First-principles data

Crystal  Space group  Theory  Remark  net magnetic moment μ [Bohr magnetons per atom]
calcium borohydride (Ca(BH4)2)  P-42m, No. 111  DFT-r2SCAN  -  0.00
Ba3Mg2C6O16  P-1, No. 2  DFT-r2SCAN  -  0.00
Li2Cu3Zn  R-3m  DFT-r2SCAN  -  0.00
FeNiLiF6  Cm, No. 8  DFT-PBE  -  0.00
CrAs3O6  Ima2, No. 46  r2SCAN+U  -  0.00
EuPF7  R3, No. 146  r2SCAN+rVV10  the magnetic order is undecided  0.78
scheelite-type BaWO4  I41/a  DFT-r2SCAN  -  0.00
VTiF6  Fm-3m, No. 225  PBE0  -  0.00
HgCu3S8  R-3, No. 148  r2SCAN+rVV10  -  0.00
half-Heusler SnPtMg  -  DFT-PBE  -  0.00
MgCu2O4  C2/c, No. 15  DFT (LDA)  -  0.00
La2YbScO6  P21/c  DFT-r2SCAN  -  0.10
GaMn3TlO8  R-3m, No. 166  r2SCAN+rVV10  -  0.00
lithium zinc silicate (Li2ZnSiO4)  Pmn21, No. 31  DFT-PBE  -  0.00
Cs3CoFeO5  P3m1  r2SCAN+rVV10  -  0.00
LiVBO4  Cmcm  r2SCAN+U  -  0.00